Computed values

## Co4CuSe8 (space group F-43m)
PBEsol results
lowest q = 0 optical phonon frequency ν_opt (minus sign if imaginary): 79.79 cm-1

## Pt2Au3Ag2 (space group C2/m)
MACE-MPA-0 (machine-learned potential) results
lowest q = 0 optical phonon frequency ν_opt (minus sign if imaginary): 50.08 cm-1

## ZnAlAsSe (space group R3m)
MACE-MPA-0 (machine-learned potential) results
lowest q = 0 optical phonon frequency ν_opt (minus sign if imaginary): 69.07 cm-1

## double perovskite Ca2AlTaO6
PBEsol results
lowest q = 0 optical phonon frequency ν_opt (minus sign if imaginary): 103.3 cm-1

## Au4Cu (space group I4/mmm)
PBEsol results
lowest q = 0 optical phonon frequency ν_opt (minus sign if imaginary): 49.17 cm-1

## CrRh (space group P4/mmm)
PBEsol results
lowest q = 0 optical phonon frequency ν_opt (minus sign if imaginary): 164.0 cm-1

## ZnGaBi (space group F-43m)
r2SCAN results
lowest q = 0 optical phonon frequency ν_opt (minus sign if imaginary): 74.44 cm-1

## Mn2FeSn (space group F-43m)
PBEsol results
remark: doubtful
lowest q = 0 optical phonon frequency ν_opt (minus sign if imaginary): 200.2 cm-1

## LaCoPdP2 (space group P4/nmm)
PBEsol results
lowest q = 0 optical phonon frequency ν_opt (minus sign if imaginary): 98.91 cm-1

## Ca2Sc2Sb2P (space group I4/mmm)
MACE-MPA-0 (machine-learned potential) results
lowest q = 0 optical phonon frequency ν_opt (minus sign if imaginary): 78.39 cm-1

## Ru3Ir2Ni (space group P3m1)
PBEsol results
lowest q = 0 optical phonon frequency ν_opt (minus sign if imaginary): 71.03 cm-1

## InCdTiCl6 (space group P312)
PBEsol results
lowest q = 0 optical phonon frequency ν_opt (minus sign if imaginary): 36.92 cm-1